First-principles data

compound; system; theory; remark; result
copper (Cu); O diffusing interstitially, path: the lowest for long-range travel; r2SCAN; the same calculation in PBEsol missed its lab check; "minimum eigenvalue of ΔPij = Pij(saddle) − ⟨Pij(ground state)⟩, averaged over orientations, P being the elastic dipole tensor (positive for expansion) -4.5 eV; intermediate principal component of the activation elastic dipole, saddle point minus orientation-averaged ground state (positive if it expands the crystal) 4.8 eV; maximum eigenvalue of the elastic dipole difference P_saddle − ⟨Pgs⟩, with ⟨ ⟩ the average over orientations (positive = expansive) 4.8 eV"
one added water molecule (whole or as two hydroxyls) in amorphous In-Ga-Zn oxide (In:Ga:Zn = 1:1:4); at a site beside a void where it rests at charge 0 as two hydroxyls, with O bonded to In at 2.12 Å, In at 2.23 Å, and O bonded to Zn at 1.97 Å, In at 2.20 Å, Zn at 2.43 Å, Fermi level at the conduction band minimum, against water vapour; r2SCAN; "a learned potential made the glass; not checked against measurements, and a related check on crystals missed; without dispersion; one site in one model; includes a lasting rearrangement of the glass"; energy of formation for charge state 0 -1.47 eV
H2O2 + SiH(GeH3)2(SiH3) reaction yielding H2O + SiH(GeH3)2(OSiH3) in water; in pure water, 1 M undissociated molecules, continuum solvation only; PBE0-D3(BJ)/SMD//B3LYP-D4; checked against only a few measurements; ΔrG(25 °C) -454.3 kJ mol⁻¹
P42/nmc tetragonal Hf0.5Zr0.5O2 containing 6.25% silicon on the metal sites; lattice-matched to the polar phase's (111) plane under -2% biaxial strain, own minimum-energy orientation, cation disorder from a single Hf15Zr15Si2O64 SQS; PBEsol; "not checked against measurements; the tetragonal cell is distorted, and is tetragonal only on average"; average high-frequency dielectric constant ε∞ 5.17
m-hafnium oxide; Si_Hf-Vac_O pair, charge +2, at a 3-fold site of O and a 4-fold site of O, C1 symmetry, local vibrational mode: the 2nd highest of 2; PBEsol at r²SCAN's lattice; "its lab check passed, but had no case like this; may lie within the host's longitudinal optical band"; harmonic vibrational wavenumber 812 cm-1
the gas-phase reaction SiH2(CO) → SiH2 + CO; -; a collision-limit estimate on PBE0-D3(BJ); not checked against measurements; "upper limit of log10 k∞ (k∞ in s⁻¹) at 200 °C 1.8; upper limit of log10 k∞ (k∞ in s⁻¹) at 300 °C 4.4; upper limit of log10 k∞ (k∞ in s⁻¹) at 400 °C 6.2"
the reaction RhF6* + B* → RhF5* + BF* on Rh(111); -; r²SCAN+rVV10//rev-vdW-DF2; "this method puts whole depositions too far uphill; the energy of spin polarization is rev-vdW-DF2's; the slab's lower magnetic state isn't used"; reaction energy for separately adsorbed reactants and products -3.47 eV
reaction Ru(CH2CHCHCH2)(PhEt)* → Ru(CH2CHCHCH2)* + PhEt* on Ru(0001); PhEt: ethylbenzene; optB88-vdW//rev-vdW-DF2; this method puts whole depositions too far uphill; reaction energy for separately adsorbed reactants and products -0.91 eV
gas-phase reaction SiHMe3 + H2O → SiMe3(OH) + H2; -; transition-state theory on PBE0-D3(BJ); "not checked against measurements; the barrier from the reactants' complex may be much higher"; "log10 of the reaction frequency per molecule (s⁻¹) in 100 Pa of co-reactant at 200 °C -13.6; log10 of the reaction frequency per molecule (s⁻¹) in 100 Pa of co-reactant at 300 °C -10.7; log10 of the reaction frequency per molecule (s⁻¹) in 100 Pa of co-reactant at 400 °C -8.7"
single Cu adatom on W(110) with Zn in a quarter of its top layer; -; PBEsol; "the same calculation in r2SCAN+rVV10 missed its lab check on metal adatoms; the added element's arrangement is assumed"; energy change on adsorbing an isolated atom on the surface (negative if bound) -3.852 eV
amorphous Ga-Zn oxide (Ga:Zn = 1:2); "Ga atom (bonded to 4 O; 3.76 Å from the defect) at an O vacancy holding one H (charge -1; as H on metal; the missing O was bonded to 2 Ga and 1 Zn; nearest metals Ga at 1.6 Å, Ga at 1.7 Å, Zn at 2.1 Å, Zn at 2.6 Å and Zn at 3.5 Å)"; r2SCAN; "not checked against measurements; a learned potential made the glass; metals trap two of the electrons, and in HSE06 such forms are almost never as stable as charge +1; without the cell's charged background, about 0.2 eV higher per unit of positive charge; with the core hole its sign may differ"; "initial-state chemical shift of the Ga 1s binding energy from its mean in the defect-free film 0.24 eV; initial-state Ga 1s core-level binding energy shift relative to the same atom in the defect-free structure 0.03 eV"
amorphous SiBCN (hydrogen content 8 at.%, cell composition Si28B24N54C8H10); reaction B-C + HF → B-F + H-C of one molecule with one B-C bond, at one B–C bond (1.59 Å) chosen for its low-lying transition state, where the attacked B has 2 N and 1 C neighbors and the leaving C has 3 B and 1 Si, at 99°, 116° and 126° to the bond; r²SCAN on r²SCAN+rVV10 geometries; "not checked against measurements; the glass is a bond-switching model; this glass's gap and easiest reactions may be those of defects"; energy of the pre-reaction complex relative to the gas-phase molecule and the bare glass -0.66 eV